Computed values

Formula  Space group  Case  Theory  Calculated band-gap energy [eV]
BaAu4As2  C2/m  -  r²SCAN  0.0
RbCdBiBr6  P312  -  HSE06  4.4
MgRhSi2  Cmcm  (010)-oriented surface, film thickness 4.5 Å  r²SCAN  0.0
Cd2Zn3S4Se  I-4m2  (100)-oriented surface, film thickness 7.9 Å  AM05  2.1